tetragonal Ti-Ta-Sn compound TiTa2Sn (P4/mmm) by r2SCAN → minimum Ta–Ta interatomic distance 2.83 Å, d_NN(Ti–Sn) 2.83 Å
orthorhombic yttrium copper sulfide (Y6CuS4) (Cmcm) by r2SCAN → theoretical energy band gap 0.00 eV
La3NiCu (C2/m) by r2SCAN → volume per atom 27.1 Å³ per atom
trigonal barium cadmium tantalum oxide (Ba3CdTa2O9) (P-3m1) by r2SCAN → electric field gradient (EFG) V_zz at cadmium nuclei -2.35 ×10²¹ V/m², EFG asymmetry (Cd) 0.00, electric field gradient (EFG) V_zz at tantalum nuclei 4.25 ×10²¹ V/m², EFG asymmetry (Ta) 0.00, unsigned quadrupole coupling constant (QCC) of Ta 326 MHz, highest Ta NQR frequency 69.8 MHz
Mn2Si(P2O7)2 (C2/c) by HSE06 → max abs(m) in Mn atomic spheres 4.22 μ_B
tetragonal yttrium hafnium iridium germanide (Y2HfIr4Ge3) (P-4m2) by r2SCAN → plasma frequency 3.04 eV, square root of the mean-square Fermi velocity 4.04 ×10⁵ m/s, resistivity–mean free path product (ρλ) 22.3 ×10⁻¹⁶ Ω m², lowest Drude plasma frequency 2.42 eV, highest plasma frequency ω_p in any direction 3.31 eV, product of resistivity and electron mean free path along the most favourable axis 18.9 ×10⁻¹⁶ Ω m²
triclinic RbPuGeS4 (P-1) by r²SCAN+rVV10 → unsigned quadrupole coupling constant (QCC) of Ge 14.5 MHz, highest Ge NQR frequency 2.38 MHz
orthorhombic barium promethium indium sulfide (Ba2PmInS5) (Cmc21) by HSE06 (remark: 4f levels left out) → theoretical energy band gap 2.60 eV